{"compound": "Ir", "space_group": "Fm-3m, No. 225", "system": "B step (close-packed, with a triangular microfacet) on the (111) surface, obtained from the unreconstructed stepped (775) surface with single-layer steps and 14.9 Å terraces", "method": "PBEsol", "remark": "the same calculation in r2SCAN+rVV10 missed its lab check", "step formation energy per period [meV]": 646, "step formation energy per length [meV/Å]": 238.3}
{"compound": "Ru", "space_group": "P63/mmc, No. 194", "system": "open step along [1-100] on the (0001) surface, unreconstructed monatomic steps, vicinal (11-26) surface, terrace width 4.0 Å, averaged over the two alternating steps", "method": "LDA on rescaled PBEsol geometries", "remark": "the same calculation in r2SCAN+rVV10 missed its lab check", "step formation energy per period [meV]": 1314, "step formation energy per length [meV/Å]": 283.6}
{"compound": "NiAl", "space_group": "Pm-3m", "system": "step along [1-10] on the (110) surface, unreconstructed, one layer high, from the vicinal (4 4 -1) surface with terraces 11.4 Å wide, second lowest-energy edge termination in PBEsol at midway chemical potentials, whose least coordinated atom is Ni with 7 neighbours, with 0.5 fewer Al atoms per period than the crystal and its terraces would have", "method": "LDA on rescaled PBEsol geometries", "remark": "the same calculation in r2SCAN+rVV10 missed its lab check", "step formation energy per period (chemical potentials midway between the pure elements' limits) [meV]": 951, "step formation energy per length (chemical potentials midway between the pure elements' limits) [meV/Å]": 237.0, "step formation energy per period (Ni-rich, at pure Ni's chemical potential) [meV]": 596, "step formation energy per period (Al-rich, at pure Al's chemical potential) [meV]": 1306}
{"compound": "MoSi2", "system": "step along [001] on the (110) surface, C11b structure, unreconstructed, one layer high, from the vicinal (530) surface with terraces 9.0 Å wide", "method": "RPBE on rescaled PBEsol geometries", "remark": "the same calculation in r2SCAN+rVV10 missed its lab check", "step formation energy per period [meV]": 1030, "step formation energy per length [meV/Å]": 130.4}
{"compound": "NiSi2", "system": "A step (close-packed, with a square microfacet) on the (111) surface, fluorite structure, unreconstructed, full Si-Ni-Si trilayer termination, single-layer step on vicinal (113), terrace width 5.5 Å, second most stable edge in PBEsol at midpoint chemical potentials, lowest-coordinated edge atom 5-fold Si, 1 excess Si per period relative to bulk and terraces", "method": "PBEsol", "remark": "the same calculation in r2SCAN+rVV10 missed its lab check", "step formation energy per period (chemical potentials midway between the pure elements' limits) [meV]": 1010, "step formation energy per length (chemical potentials midway between the pure elements' limits) [meV/Å]": 265.0, "step formation energy per period (Ni-rich, at pure Ni's chemical potential) [meV]": 1349, "step formation energy per period (Si-rich, at pure Si's chemical potential) [meV]": 672}
{"compound": "Cu", "space_group": "Fm-3m, No. 225", "system": "open step along [11-2] on the (111) surface, obtained from the unreconstructed stepped (354) surface with single-layer steps and 10.1 Å terraces", "method": "LDA on rescaled PBEsol geometries", "remark": "the same calculation in r2SCAN+rVV10 missed its lab check", "step formation energy per period [meV]": 654, "step formation energy per length [meV/Å]": 151.4}
{"compound": "Mo", "space_group": "Im-3m, No. 229", "system": "step along [010] on the (100) surface, obtained from the unreconstructed stepped (501) surface with single-layer steps and 7.8 Å terraces", "method": "r2SCAN+rVV10 on rescaled PBEsol geometries", "remark": "this method missed its lab check; not converged with the slab's thickness or the k-mesh", "step formation energy per period [meV]": 14, "step formation energy per length [meV/Å]": 4.4}
{"compound": "RuAl", "space_group": "Pm-3m, No. 221", "system": "step along [1-10] on the (110) surface, stepped (5 5 -1) surface, 14.9 Å terraces separated by unreconstructed monolayer-high steps, edge termination favored by PBEsol at the middle of the chemical potential range, least coordinated site Al with 7 neighbors, 0.5 Al atoms per period above the bulk-plus-terrace count", "method": "r2SCAN+rVV10 on rescaled PBEsol geometries", "remark": "this method missed its lab check; not converged with the slab's thickness or the k-mesh", "step formation energy per period (chemical potentials midway between the pure elements' limits) [meV]": 220, "step formation energy per length (chemical potentials midway between the pure elements' limits) [meV/Å]": 52.2, "step formation energy per period (Ru-rich, at pure Ru's chemical potential) [meV]": 570, "step formation energy per period (Al-rich, at pure Al's chemical potential) [meV]": -130}